First-principles data

Crystal  Symmetry  Case  Method  Remark  Result
monoclinic BeNa2S2  C2/c, #15  phosphorus replacing sulfur (P_S), site fraction 1/12  LDA  -  total spin moment per cell 1 Bohr magnetons; maximum local spin moment 0.246 Bohr magnetons
zircon-type O4ScV  -  selenium replacing vanadium (Se_V), site fraction 1/6  mBJ  -  total spin moment per cell 1 Bohr magnetons; maximum local spin moment 0.173 Bohr magnetons
fluorite-type Al2Pt  -  iron replacing platinum (Fe_Pt), site fraction 1/16  r²SCAN+rVV10  doubtful  total spin moment per cell 2.279 Bohr magnetons
BaGa2Se4  Cccm  P substituting for Se (site 1 of 2), 1 in 16  PBEsol  doubtful: the moment doesn't fit the electron count, so bands are partly filled on this k-mesh  total spin moment per cell 0.857 Bohr magnetons; maximum local spin moment 0.322 Bohr magnetons
hexagonal Cd3S2Te  P6_3mc, #186  neutral cadmium on the tellurium site (Cd_Te), calculated in a cell of 48 atoms  PBEsol  doubtful  total spin moment per cell 0.221 Bohr magnetons; maximum local spin moment 0.019 Bohr magnetons
orthorhombic O3SrZr  Pnma, #62  molybdenum replacing zirconium (Mo_Zr), 25% Mo doping  r²SCAN+SOC  -  total spin moment per cell 1.995 Bohr magnetons; maximum local spin moment 1.579 Bohr magnetons; maximum absolute m_orb over all atomic sites 0.129 Bohr magnetons
tetragonal O5SiV2  I4_1/amd, #141  aluminum replacing silicon (Al_Si), site fraction 1/4  r²SCAN+D3(BJ)  -  total spin moment per cell 15 Bohr magnetons; maximum local spin moment 1.578 Bohr magnetons
chalcopyrite AgAlS2  -  tungsten replacing silver (W_Ag), site fraction 1/8  optB86b-vdW  -  total spin moment per cell 4.925 Bohr magnetons; maximum local spin moment 2.832 Bohr magnetons
rhombohedral CdCsN3O6  R3, #146  neutral nitrogen self-interstitial (N_i), calculated in a cell of 33 atoms  SCAN+rVV10  -  total spin moment per cell 1 Bohr magnetons; maximum local spin moment 0.265 Bohr magnetons
monoclinic CuIrS2  P2_1/m, #11  titanium replacing iridium (Ti_Ir), site fraction 1/8  r2SCAN  -  total spin moment per cell 1 Bohr magnetons; maximum local spin moment 0.796 Bohr magnetons
hexagonal Co4CuNi  P-6, #174  manganese replacing copper (Mn_Cu), site fraction 1/6  r2SCAN  doubtful  total spin moment per cell 50.26 Bohr magnetons
Ruddlesden-Popper F7K3Ni2  -  oxygen replacing fluorine (O_F) (site 3 of 3), site fraction 1/14  r2SCAN  not the ground state  total spin moment per cell 9 Bohr magnetons; maximum local spin moment 1.873 Bohr magnetons
CdHg6Te7  R3m  neutral Hg interstitial, 42-atom cell  vdW-DF2  doubtful  total spin moment per cell 0.056 Bohr magnetons
triclinic CaGe2O5  -  indium replacing germanium (In_Ge) (site 1 of 3), site fraction 1/8  PBEsol  -  total spin moment per cell 1 Bohr magnetons; maximum local spin moment 0.198 Bohr magnetons
tetragonal FeGa2Ir4Zn  P4/mmm, #123  tin replacing gallium (Sn_Ga) (site 1 of 2), site fraction 1/8  PBEsol  -  total spin moment per cell 17.29 Bohr magnetons; maximum local spin moment 3.197 Bohr magnetons
B2 IrSc  -  neutral scandium on the iridium site (Sc_Ir), calculated in a cell of 32 atoms  BEEF-vdW  doubtful  total spin moment per cell 0.388 Bohr magnetons; maximum local spin moment 0.112 Bohr magnetons